Computed values

| crystal | space group | system | method | remark | result |
|---|---|---|---|---|---|
| zinc-blende InP | F-43m | Cd on In's site next to interstitial H, charge 0, atom: Cd with 1 H at 2.14 Å and 3 P at 2.48 Å, part of the defect | r²SCAN ΔSCF | such values missed their lab check, which had only other elements; one k-point can split like atoms by about 0.3 eV | Cd 3d XPS chemical shift vs. Cd on the In site (q = -1) 0.86 eV; Cd 3d initial-state CLS vs. Cd_In (q = -1) 0.81 eV; final-state contribution to the Cd 3d core-level shift relative to Cd on the In site in charge state -1 0.05 eV |
| hexagonal GaN | - | defect pair of F substituting for N and Cd substituting for Ga, charge -1, atom: Cd with 3 N at 2.17 to 2.26 Å and 1 F at 2.24 Å, part of the defect | r²SCAN ΔSCF | such values missed their lab check, which had only other elements | Cd 3d XPS chemical shift vs. Cd on the Ga site (q = -1) 0.21 eV; Cd 3d initial-state CLS vs. Cd_Ga (q = -1) 0.34 eV; final-state contribution to the Cd 3d core-level shift relative to Cd on the Ga site in charge state -1 -0.13 eV |